Calculated properties

| Compound | System | Functional | Remark | Distance from Al to its nearest bonded O neighbour [angstrom] | Maximum Al–O bond length [angstrom] | d(Al–O_ads) [angstrom] |
|---|---|---|---|---|---|---|
| bare amorphous Al2O3 | surface Al atom (bonded to 5 O, and to O of the adsorbate; 0.9 Å below the adsorbate-free surface's top heavy atom) beside intact adsorbed acetylacetone (enol), coverage 0.90 per nm² | r2SCAN+rVV10 | one small patch, and a learned potential made the glass; at best metastable, as a reacted form is lower | 1.80 | 2.00 | 2.01 |